Simulation summary

According to DFT-r2SCAN, MnTiF6 (Fm-3m) (-1% biaxial strain in the (111) plane) (remark: doubtful) has a hole eff. mass (directional harmonic avg.) of 1.503 m0. At the BEEF-vdW level, Ru4CoNi3 (Imm2) (at 20 GPa) shows an electronic density of states near the Fermi level (within about 0.2 eV) of 1.066 states/eV per atom, a spin polarization ratio near the Fermi energy of -6.41 % and a maximum site-projected spin moment of 0.885 μB. At the DFT-PBEsol level, D0a NbNi3 (+0.75% shear strain between [010] and [100]) shows an electronic density of states near the Fermi level (within about 0.2 eV) of 0.649 states/eV per atom, an energy difference ΔE with respect to the unstrained lattice of 0.137 meV/atom and a shearing stress of 0.474 GPa. At the DFT-PBEsol level, Sr2HfMoO6 (Fm-3m, cubic) shows a compression modulus of 187 GPa. At the DFT-r2SCAN level, ZrTiMo2Si2 (Pmn21) (on the lattice of HfZrMo2Si2) shows an elastic Debye temperature θ_D of 500.0 K. At the DFT-r2SCAN level, PbGe3C2 (P3m1, trigonal) shows a volume per atom of 18 A^3/atom. At the HISS level, Y3PdNiCuSi3 (P-6) (+1.2% biaxial strain in the (0001) plane) shows an electronic density of states near the Fermi level (within about 0.2 eV) of 0.210 states/eV per atom, an energy difference ΔE with respect to the unstrained lattice of 2.657 meV/atom and a mean biaxial stress (tension positive) of 2.042 GPa. At the DFT-PBEsol level, ordered Cs1.5K0.5PdH2 (Amm2, orthorhombic) (remark: without LO-TO splitting) shows a highest phonon wavenumber at q = 0 (without LO–TO splitting) of 1729 cm-1. According to DFT-r2SCAN, WCu7 (Fm-3m, cubic) has a volume per atom of 12 A^3/atom. At the DFT-r2SCAN level, PZO (PbZrO3) (R-3, rhombohedral) shows a density of 6.672 g/cm3, an average distance from each atom to its closest neighbor of 2.134 Å, a lattice constant a of 5.561 Å, a cell parameter along the c axis of 19.32 Å and a ⟨d_NN⟩ (Zr site, 6-fold coordination) of 2.105 Å. When PbZrO3 (Pbam) is measured, the density is 8.3 g/cm³. At the PET-OMat-S (machine-learned potential) level, Ni5Si (P-62m, hexagonal) shows a polycrystalline shear modulus in the Voigt-Reuss-Hill approximation of 61.02 GPa, a polycrystalline Young's modulus (Hill) of 166.9 GPa, an elastic modulus C11 of 301.9 GPa, an elastic modulus C12 of 190.3 GPa, an elastic modulus C13 of 137.1 GPa and an elastic modulus C33 of 361.0 GPa. At the rev-vdW-DF2 level, barium vanadium sulfide (BaVS3) (Pm-3m, cubic) (remark: doubtful) shows a maximum site-projected spin moment of 0.278 μB.